DFT results

At the transition-state theory on r2SCAN+rVV10 level, the reaction Ru(EtCp)(NC4H4) → RuC11H13N(H)* (in which the surface's O-H bond parts, with what it took from the surface in brackets; Ru(EtCp)(NC4H4) = (ethylcyclopentadienyl)(pyrrolyl)ruthenium) on amorphous WO3 with 4.1 OH per nm² (a model of tungsten's native oxide) (1.46 nm² cell, gas at 10 Pa) (remark: this method missed its lab check on sticking probabilities; no saddle was found; one patch of a glass that a learned potential made; the product can fall back, so it assumes a further step that takes 1 s) shows a log10 of the net rate per site in s⁻¹ at 150 °C, ignoring competing reactions of 2.7, a log10 of the net rate per site in s⁻¹ at 250 °C, ignoring competing reactions of -0.6, a log10 of the net rate per site in s⁻¹ at 350 °C, ignoring competing reactions of -2.8 and a log10 of the net rate per site in s⁻¹ at 450 °C, ignoring competing reactions of -4.4.